compound  case  functional  remark  result
Cl in place of one Si atom 3.0 Å below the Si-terminated NiSi2(111) surface  -  rev-vdW-DF2  this method missed its lab check on pure metals  substitution energy of Cl for Si (Cl referenced to gas-phase HCl minus ½ H2, Si to solid Si) 2.75 eV; E_segr from a like site at 4.6 Å depth to this site (negative if exothermic) -0.09 eV
Kr + Mo system (two neutral atoms in free space)  most stable electronic state found within the spin-unrestricted approach  scalar-relativistic r2SCAN  -  S² expectation value at an internuclear distance of 0.3 Å 2.01; S² expectation value at an internuclear distance of 0.35 Å 0.00; S² expectation value at an internuclear distance of 0.4 Å 0.00; S² expectation value at an internuclear distance of 0.45 Å 0.00; S² expectation value at an internuclear distance of 0.5 Å 2.01; S² expectation value at an internuclear distance of 0.6 Å 2.01